* intermediate on the aqueous ClO⁻ oxidation pathway for the Ge-Si bond of the GeH(SiH₃)₂-SiH₃ cluster representing SiGe, 3 further explicit waters, etchant at 1 mol/L, multistep oxidation; at this point: with the bond whole: ωB97M-V/SMD//B3LYP-D4 Ge–Si(leaving group) Wiberg bond index 0.89, partial charge on the central Ge from IAO population analysis -0.16 e, intrinsic atomic orbital (IAO) charge of the departing silicon 0.56 e